First-principles data

Calculations on LaYPt10 (space group Pmmm) with DFT (r2SCAN) yield a calculated band gap Eg of 0.00 eV.

With hybrid DFT (HSE06), we obtain for tetragonal Ce2MgPd3Si4 (space group P-4m2) a calculated band gap Eg of 0.00 eV.